Calculated properties

Rb2Cd2SnTe4 [#12], lattice parameters set to Cs2Cd2SnTe4 values; r2SCAN; calculated direct gap Eg,dir 1.512 eV
BaSrS2O8 [R-3], at 15 GPa; HSE06; calculated direct gap Eg,dir 8.830 eV
zinc blende CuBr, at a pressure of 2 GPa; SCAN; calculated direct gap Eg,dir 0.915 eV [measured: CuBr (F-43m) at ambient pressure: band gap 2.94 eV (298 K)]
In3Al3PSb5 [#156]; r2SCAN (remark: doubtful: the gap is so narrow that the bands may be crossed or inverted); calculated direct gap Eg,dir 0.036 eV
KRbH2F4 [I422], at 2 GPa; PBE0; calculated direct gap Eg,dir 10.07 eV
YNaSe2 [#164]; r2SCAN; calculated direct gap Eg,dir 3.054 eV
CsCu2BiCl6 [R-3], -3% uniaxial strain along [0001]; RS-DDH; calculated direct gap Eg,dir 4.595 eV
CsLaO2 [#160]; PBEsol; calculated direct gap Eg,dir 2.989 eV
GaGeO3 [#162]; HSE06; calculated direct gap Eg,dir 4.052 eV
Cd2SSe [#141], (001) in-plane biaxial strain of +1.5%, no out-of-plane cell relaxation; HSE06; calculated direct gap Eg,dir 1.372 eV; elastic strain energy 4.880 meV per atom; average in-plane normal stress (+ tensile, − compressive) 2.308 GPa
Na2HPS4 [#1]; PBEsol; calculated direct gap Eg,dir 2.371 eV
Li2MgCdAs2 [P-4m2]; LAK; calculated direct gap Eg,dir 1.662 eV
SrZrO3 [#167]; PBEsol; calculated direct gap Eg,dir 3.720 eV
LaSc3O6 [#146]; r2SCAN; calculated direct gap Eg,dir 4.878 eV
SiH3Br [Cmc21], at 4 GPa; MS0; calculated direct gap Eg,dir 5.313 eV
Ca6SnO8 [#225], at a pressure of 3 GPa; HSE06; calculated direct gap Eg,dir 5.025 eV
In3Ga5P2As6 [#160], +0.8% biaxial strain parallel to (0001); HSE06; calculated direct gap Eg,dir 0.619 eV; elastic strain energy 1.433 meV per atom; average in-plane normal stress (+ tensile, − compressive) 1.163 GPa
anti-K2NiF4-type Ca4Bi2O, under +2.25% shear between [001] and [110]; PBE0; calculated direct gap Eg,dir 2.451 eV
BaTiF6 [#225]; HSEsol; calculated direct gap Eg,dir 7.377 eV; Voigt–Reuss–Hill shear modulus 16.25 GPa; E_VRH 43.70 GPa; elastic tensor component C11 118.5 GPa; elastic tensor component C12 10.86 GPa; elastic tensor component C44 5.06 GPa
K2CaCdBi2 [P-4m2], on the lattice of K2CaCdSb2; HSE06; calculated direct gap Eg,dir 0.775 eV
HfTi2GeO8 [Pmmm]; CAM-B3LYP; calculated direct gap Eg,dir 6.068 eV
MgHg2Te3 [#44], at a pressure of 6 GPa; OFR2; calculated direct gap Eg,dir 0.773 eV
Cd4ZnSTe4 [#160]; BLYP+D3(BJ); calculated direct gap Eg,dir 0.340 eV
BaSr2O3 [#71]; HLE17; calculated direct gap Eg,dir 3.710 eV
ZnSe [#186]; r2SCAN; calculated direct gap Eg,dir 1.877 eV [measured: ZnSe (cubic, F-43m): band gap 2.6 eV]
K3SH [Pm-3m]; HSE06; calculated direct gap Eg,dir 4.059 eV; directional harmonic mean hole mass ⟨1/mh*⟩⁻¹ 1.374 m0
RbH2I [#59]; HSE06; calculated direct gap Eg,dir 5.273 eV
Hf3SnO8 [#215]; r2SCAN; calculated direct gap Eg,dir 4.748 eV
InAl2As3 [#119], lattice parameters set to InAl2P3 values; LDA; calculated direct gap Eg,dir 1.373 eV
Sc4InN5 [#71]; HISS; calculated direct gap Eg,dir 2.491 eV
Ba4SrTe5 [#139]; HSE06; calculated direct gap Eg,dir 2.363 eV
Zn5S2Se2Te [#160], +3% biaxial strain parallel to (10-10); r2SCAN; calculated direct gap Eg,dir 0.389 eV